DFT results

VASP (PBE) run on Pd(100) exposed to Ag at a flux of 100 ML/s at 380 K finished: terrace barrier = 0.474 eV, descent barrier = 0.469 eV, log10 of the islands per cm² = 12.86, seed left bare at 1 ML = 18.4 %, atoms swapped into the seed = 0.0 %